Simulation summary

## Si-I, boron–platinum defect pair (B_Si–Pt_Si), charge 0, spin 1/2, about C3v symmetry, nucleus: Si with 4 Si at 2.36 to 2.37 Å, 5.77 Å from the atom with the most spin, mean of 3 alike
HSE06 results
remark: the isotropic part lacks core polarization
²⁹Si isotropic hf coupling (A_xx + A_yy + A_zz)/3: -5.69 MHz
anisotropic part b of the silicon-29 hyperfine interaction (where A∥ = a + 2b): -1.42 MHz